Computed values

A (100) slab of Pb4STe3 (C2/m, no. 12) (14.5 Å film) was studied in r²SCAN, where its E_vac − E_VBM equals 5.4 eV.

The (001) surface of Ti2Te (I4/mmm) (13.1 Å film) was studied in HISS (remark: doubtful: it includes the strain energy of another functional's geometry), where its E_surf equals 2.3 J/m2.

A neutral Br-on-Ir antisite in K2IrBr6 (C2/m) (36-atom cell) was studied in GGA-PBEsol (remark: doubtful), where its total spin moment ms of the cell equals 0.213 Bohr magnetons.

Within r²SCAN, barium gallium silicide (Ba3Ga4Si2) (C2/m, no. 12) is found to have a density of electronic states g(E) within roughly 0.4 eV on either side of the Fermi level of 0.419 states/eV per atom.

A (11-20) slab of YScCSe (R3m, no. 160) (8.9 Å film) was studied in HISS, where its E_vac − E_CBM equals 2.8 eV.

Within r²SCAN, a (10-11) slab of lithium niobium fluoride (Li2NbF6) (P-31m, no. 162) (12.5 Å film) is found to have a density of electronic states g(E) within roughly 0.2 eV on either side of the Fermi level of 1.090 states/eV per atom.

Within r2SCAN+D4, a neutral Cd monovacancy (V_Cd) (site 4 of 4) in cadmium zinc telluride (CdZnTe2) (P1, no. 1) (32-atom cell) is found to have a computed largest energy gap near the Fermi level of 1.440 eV and a computed electronic gap between occupied and empty levels of 0.000 eV.

Within PET-OMAD-S (machine-learned potential), a sheet of TaMoSe4 (Pmma) (1 layer) (remark: doubtful: it includes the strain energy of another functional's geometry) is found to have a formation enthalpy of -0.8 eV per atom.

In3GaTeSeS2 (Pm) was studied in GGA-PBEsol, where its elastic Debye temperature θD equals 209.0 K.

Within LDA, rubidium barium copper antimonide (Rb9BaCu2Sb4) (P1, no. 1) (middle pair) is found to have a highest spin moment of any atom of 0.000 Bohr magnetons.

Within HSEsol+SOC, a (100) slab of barium ruthenium phosphide (BaRuP) (P4/nmm, no. 129) (4.0 Å film) (remark: doubtful) is found to have a density of electronic states g(E) within roughly 0.2 eV on either side of the Fermi level of 0.773 states/eV per atom.

N substituting for O (site 1 of 4) in LiYbW2O8 (P2/c) (1 in 32) was studied in GGA-PBEsol (remark: doubtful), where its density of electronic states g(E) within roughly 0.4 eV on either side of the Fermi level equals 1.407 states/eV per atom.

Within LDA, Ag3BiS2Se2 (P1, no. 1) is found to have a density of electronic states g(E) within roughly 0.4 eV on either side of the Fermi level of 0.580 states/eV per atom.

intermetallic V4MoIr5 (P4/mmm, no. 123) was studied in MS-B86bl, where its density of electronic states g(E) within roughly 0.2 eV on either side of the Fermi level equals 0.948 states/eV per atom.

Pb substituting for Si in stannite Cu2ZnSiTe4 (I-42m) (1 in 5) was studied in r²SCAN, where its energy of substitution equals 0.1 eV.

Within r2SCAN+D3(BJ), a (110) slab of yttrium copper oxide (Y3CuO6) (P-1, no. 2) (8.6 Å film) (remark: doubtful: it includes the strain energy of another functional's geometry) is found to have an E_surf of 1.4 J/m2.

Within r2SCAN+D3(BJ), substitutional I on the Se site (I_Se) (site 1 of 2) in Mo2S3Se (R3m, no. 160) (1 in 6) (remark: doubtful: the moment doesn't fit the electron count, so bands are partly filled on this k-mesh) is found to have a computed electronic gap between occupied and empty levels of 0.000 eV.

Within optPBE-vdW, Au2HgSiSTe3 (Cm, no. 8) (remark: doubtful) is found to have a me* of 0.23 m₀.

Within LDA, a (100) slab of CdHgSSe (Pmn2_1, no. 31) (8.5 Å film) is found to have an E_vac − E_VBM of 5.9 eV.

Within SevenNet-0 (machine-learned potential), Mo4Cr3WMn4Al4 (P-43m, no. 215) is found to have a Voigt–Reuss–Hill shear modulus of 53.85 GPa, a VRH Young's modulus of 147.2 GPa, a maximum zone-centre phonon frequency ω_max of the modelled cell of 343.9 cm-1, a ΔE_mix vs. F-43m MoCrMnAl and F-43m MoWMnAl of 5.091 meV per atom, a νH of 0.366 and a vL (polycrystal) of 5.651 km s⁻¹.

Within r²SCAN, a (110) slab of Nb3SiN (Cmcm, no. 63) (6.3 Å film) is found to have a vacuum work function of 3.8 eV.

Within HSE, substitutional Au on the Al site (Au_Al) in chalcopyrite copper aluminium disulphide (1 in 8) is found to have a computed largest energy gap near the Fermi level of 2.504 eV and a computed electronic gap between occupied and empty levels of 0.000 eV. In experiments on undoped CuAlS2 (chalcopyrite, I-42d), the band gap is 3.5 eV (298 K).

Within r²SCAN, a neutral Ni monovacancy (V_Ni) (6-fold site) in cerium nickel boride (CeNi4B) (P6/mmm, no. 191) (36-atom cell) (remark: doubtful) is found to have a density of electronic states g(E) within roughly 0.4 eV on either side of the Fermi level of 1.264 states/eV per atom.

Within HSE, a (010) slab of zinc bismuth fluoride (ZnBi2F8) (C2/m, no. 12) (3.7 Å film) is found to have a computed band gap Eg of 5.5 eV.